First-principles data

At the HSE06+D3(BJ) level, a 2D sheet of In<sub>2</sub>TeSe (space group No. 164) (1-layer-thick film) shows a calculated E<sub>g</sub> (direct) of 1.912 eV.
According to DFT-HSE06, a sheet of AuTlBr4 (space group C2/m) (3 layers) has a calculated E<sub>g</sub> (direct) of 1.788 eV.
According to DFT-HSE06, AgPS (100) (space group No. 62) (5.9 Å slab) has a calculated E<sub>g</sub> (direct) of 0.946 eV.
According to DFT-r2SCAN, a slab cut parallel to the (010) plane of MgCd<sub>4</sub>Se<sub>5</sub> (~9 Å thick ({110} of the parent cubic lattice)) has a calculated E<sub>g</sub> (direct) of 2.051 eV.
According to DFT-HSE06, AgCd<sub>2</sub>AlS<sub>4</sub> (100) (space group No. 121) (5.7 Å slab) has a calculated E<sub>g</sub> (direct) of 2.627 eV.
At the TASK level, the (10-11) surface of Ce2N2Se (space group P-3m1) (15.1 Å film) shows a calculated E<sub>g</sub> (direct) of 1.425 eV.
At the HSEsol level, Mg<sub>3</sub>SSe<sub>2</sub> (100) (space group No. 71) (9.5 Å slab) shows a calculated E<sub>g</sub> (direct) of 1.851 eV.
According to DFT (LDA), a 2D sheet of Sn<sub>3</sub>Se<sub>2</sub>S<sub>4</sub> (space group No. 2) (1-layer-thick film) has a calculated E<sub>g</sub> (direct) of 1.443 eV.
At the DFT-HSE06 level, Rb2CaBr4 (space group C2/m) shows a calculated E<sub>g</sub> (direct) of 5.327 eV.
According to HSE03+SOC, CaCuSb (11-20) (space group No. 194) (8.8 Å slab) has a calculated E<sub>g</sub> (direct) of 1.277 eV.
At the DFT (LDA) level, the (100) surface of Cu2InAlS2Se2 (space group C2) (13.8 Å film) shows a calculated E<sub>g</sub> (direct) of 1.034 eV.
At the DFT-PBEsol level, AlBP<sub>2</sub> (100) (space group No. 31) (12.1 Å slab) shows a calculated E<sub>g</sub> (direct) of 1.571 eV.